Simulation summary

When YGaF6 (Fm-3m) is calculated with HISS, the computed smallest direct gap is 10.20 eV.
Measurements on Al0.4Ga0.6Sb (alloy, F-43m) find a band gap of 1.16 eV (300 K, cast ingot, p-type 8.6e17 to 2.8e18 cm-3, optical). We ran r²SCAN on Ga3Al2Sb5 (C2, No. 5) and found that its computed smallest direct gap is 1.041 eV.
When YScInN3 (P4/nmm, No. 129) is calculated with MS0, the computed smallest direct gap is 1.098 eV.
We ran HSE06+D3(BJ) on an atomically thin sheet of Th2S2SeH2 (R-3m, No. 166) (1L) and found that its computed smallest direct gap is 3.885 eV and its hole mass (harmonic mean over directions) is 0.901 m_e.
We ran HSE on the (010) surface of Cu2ZnSiO4 (C2/m) (4.2 Å film) and found that its computed smallest direct gap is 1.663 eV.
We ran HSEsol on orthorhombic perovskite zinc metagermanate(001) (film 7.5 angstroms in thickness) and found that its computed smallest direct gap is 3.125 eV.
When a (010)-oriented film of Ba3In2Bi4 (roughly 7 angstroms thick, using the ordered phase's crystallographic axes, outermost indium atoms replaced by gallium) is calculated with HSE12s, the computed smallest direct gap is 0.532 eV.
When Bi3GaO6(001) (P2_1/c, No. 14) (film 8.1 angstroms in thickness) is calculated with HISS+SOC, the computed smallest direct gap is 3.644 eV.
We ran PBEsol+D3(BJ) on GaSBr (Pmn2_1, No. 31) and found that its computed smallest direct gap is 2.109 eV.
When the (11-20) surface of WMo2AlN4 (P3m1) (5.9 Å film) is calculated with HSE, the computed smallest direct gap is 0.533 eV.
We ran HSE on BiIn3Se6 (P2_1/m, No. 11) and found that its computed smallest direct gap is 1.841 eV.
We ran HISS on SrSiV2O8(10-10) (P-3, No. 147) (film 13.8 angstroms in thickness) and found that its computed smallest direct gap is 5.451 eV.